Formula  Functional  Result
Ge(111) contacted by Zn  r²SCAN with HSE06 band edges  electron barrier 0.68 eV; hole barrier -0.03 eV
MoTe<sub>2</sub>/In2Se3-tet vdW heterojunction  r²SCAN+rVV10 with HSE06 band edges  electron barrier from the lower sheet into the upper 0.242 eV